Formula  Symmetry  Case  Functional  Result
GaAlN2  R3m  -  PET-MAD-S 1.6 (machine-learned potential)  atomic volume 11 Å^3/atom
monoclinic Al2InN4Y  Pm, #6  -  mBJ  harmonic mean of the directional hole effective masses 1.443 m_e
mercury diiodide (HgI2)  -  sheet  r2SCAN meta-GGA  cell length a 4.428 Å; average distance from each atom to its closest neighbor 2.836 Å; separation of the outermost nuclei along the surface normal 3.545 Å
trigonal HfNbO6Ti  P3m1, #156  -  DFT-LDA  formation energy per atom -3.3 eV atom⁻¹